When the initial uptake of bis(2,4-dimethylpentadienyl)ruthenium after the inhibitor aniline (100 Pa; a full layer wherever it stays) on bare Ru(0001) as against amorphous SiO₂ with 4.1 × 10¹⁴ OH/cm² (precursor at 10 Pa) is calculated with transition-state theory on optB88-vdW//r²SCAN+rVV10 (no better than guessing on published processes) (remark: r2SCAN+rVV10 missed its lab check on sticking probabilities; first steps on ideal surfaces, not a film's selectivity; one patch of a glass that a learned potential made; the slab has a lower form; this approach missed its lab check on selectivity; uptake on Ru(0001) may be too high; uptake on SiO2 is rough), the log10 of the uptake rate on Ru(0001) over that on SiO2 (250 °C) is -0.8 and the log10 of the uptake rate on Ru(0001) over that on SiO2 (350 °C) is -1.3.